Simulation summary

the (112̄0) rhombohedral ordered Ga₀.₅Al₀.₅Sb surface (space group R3m, no. 160) was studied in r2SCAN, where its surface energy equals 0.61 J/m². Within r2SCAN, the (111) orthorhombic barium fluoride surface is found to have a surface energy of 0.50 J/m². Measurements on BaF2 (phase not stated) find a surface energy of 0.28 J/m² (single crystal, (111) face, 77 K, cleaved and tested in liquid nitrogen, average of scattered values, crystal cleavage). the (302̄) monoclinic ordered Cd₀.₂₅Zn₀.₇₅O surface (space group P2₁, no. 4) was studied in r2SCAN, where its surface energy equals 1.07 J/m². A (100)-oriented surface of orthorhombic tin dioxide (SnO₂) (space group Pbcn, no. 60) was studied in r2SCAN, where its surface energy equals 1.58 J/m². the (001) orthorhombic MnMoN₂ surface (space group Pbcm, no. 57) was studied in r2SCAN, where its surface energy equals 1.78 J/m². Within r2SCAN, the (110) surface of CuZn2GaTe4 (space group I-4) is found to have a surface energy of 0.45 J/m². Within r2SCAN, the (210) surface of BaSrTi2O6 (space group Fm-3m) is found to have a surface energy of 1.36 J/m². Within r2SCAN, the (001) triclinic Sr₄La₅In₅Ta₂O₂₄ surface (space group P1, no. 1) is found to have a surface energy of 1.11 J/m².